With r2SCAN+U, we obtain for Ni4TaNb4Sb3O24 [P-1] a shear modulus μ of 92 GPa and a Young's modulus (Y) of 239 GPa.
Calculations on RbBiSb [C2/m] with r2SCAN yield a shear modulus μ of 5 GPa and a Young's modulus (Y) of 13 GPa.
With r2SCAN, we obtain for Ni2Al3Ge [Pn-3m] a shear modulus μ of 61 GPa and a Young's modulus (Y) of 159 GPa.
With r2SCAN, we obtain for Li4CuZnSi2 [I-42d] a shear modulus μ of 56 GPa and a Young's modulus (Y) of 131 GPa.
Calculations on B4 MgS with r2SCAN+rVV10 yield a shear modulus μ of 20 GPa and a Young's modulus (Y) of 55 GPa.
Calculations on Ca4GaSn3 [Pmm2] with r2SCAN yield a shear modulus μ of 29 GPa and a Young's modulus (Y) of 71 GPa.
With r2SCAN, we obtain for Sr2Ga2O5 [Pbca] a shear modulus μ of 45 GPa and a Young's modulus (Y) of 113 GPa.
With r2SCAN, we obtain for Na2Sn2S3 [I2_13] a shear modulus μ of 9 GPa and a Young's modulus (Y) of 23 GPa.
Calculations on DyTaN2 [Pnma] with r2SCAN yield a shear modulus μ of 155 GPa and a Young's modulus (Y) of 382 GPa.
Calculations on Ag3Cd3Ga11Te20 [P1] with r2SCAN+rVV10 yield a shear modulus μ of 16 GPa and a Young's modulus (Y) of 42 GPa.
With PBEsol, we obtain for YCo2Si2 [I4/mmm] a shear modulus μ of 102 GPa and a Young's modulus (Y) of 253 GPa.
With r2SCAN, we obtain for Co7ZnB4 [Amm2] a shear modulus μ of 123 GPa and a Young's modulus (Y) of 317 GPa.
With r2SCAN, we obtain for ZnCoRhO4 [Imma] a shear modulus μ of 77 GPa and a Young's modulus (Y) of 205 GPa.
Calculations on B1 LaP with r2SCAN yield a shear modulus μ of 48 GPa and a Young's modulus (Y) of 118 GPa.
Calculations on Pb2Se5 [C2] with r2SCAN+rVV10 yield a shear modulus μ of 15 GPa and a Young's modulus (Y) of 36 GPa.
Calculations on Al2O3 [Pbcn] with r2SCAN yield a shear modulus μ of 164 GPa and a Young's modulus (Y) of 406 GPa. Experimentally, Al2O3 (corundum, R-3c) has a shear modulus of 163 GPa (polycrystal, 298 K). Experimentally, Al2O3 (α, R-3c) has a Young's modulus of 390 GPa (ceramic).
With r2SCAN, we obtain for Ta6O [P-1] a shear modulus μ of 87 GPa and a Young's modulus (Y) of 232 GPa.
Calculations on RaNiO3 [R-3m] with r2SCAN yield a shear modulus μ of 63 GPa and a Young's modulus (Y) of 159 GPa.
With r2SCAN+U+rVV10, we obtain for Ni2MnCl6 [P-3m1] a shear modulus μ of 16 GPa and a Young's modulus (Y) of 40 GPa.
Calculations on TiGa3 [Pm-3m] with r2SCAN yield a shear modulus μ of 29 GPa and a Young's modulus (Y) of 79 GPa.
Calculations on Mg4HgS5 [I4/m] with r2SCAN yield a shear modulus μ of 46 GPa and a Young's modulus (Y) of 115 GPa.
Calculations on RuIn2 [Fddd] with r2SCAN+rVV10 yield a shear modulus μ of 57 GPa and a Young's modulus (Y) of 151 GPa.
Calculations on CdMnO2 [R-3m] with r2SCAN+U yield a shear modulus μ of 57 GPa and a Young's modulus (Y) of 153 GPa.
With r2SCAN+U, we obtain for InVO4 [P21/m] a shear modulus μ of 52 GPa and a Young's modulus (Y) of 136 GPa.